When InB4P5 in Imm2 is calculated with PBEsol (remark: without LO-TO splitting), the ω_max(Γ) is 763 cm^-1.
We ran PET-MAD-S 1.6 (machine-learned potential) on Ta2Ge in I4/mmm (on the lattice of Ta2Sn) (remark: without LO-TO splitting) and found that its ω_max(Γ) is 152 cm^-1.
We ran PBEsol on ZnSiN2 in R-3m (at 4 GPa) (remark: without LO-TO splitting) and found that its ω_max(Γ) is 736 cm^-1.
When Cs2Te5 in C2/m is calculated with LDA (remark: without LO-TO splitting), the ω_max(Γ) is 144 cm^-1.
When SrAg2PbGe in Imm2 is calculated with HSE06 (remark: without LO-TO splitting), the ω_max(Γ) is 200 cm^-1.
When Zr6CN5 in P-3m1 is calculated with PBEsol (remark: without LO-TO splitting), the ω_max(Γ) is 598 cm^-1.
We ran PBEsol on MgIn3O in Pm-3m (remark: without LO-TO splitting) and found that its ω_max(Γ) is 141 cm^-1.
We ran r2SCAN on CaHe2SnF6 in Fm-3m (remark: without LO-TO splitting) and found that its ω_max(Γ) is 627 cm^-1.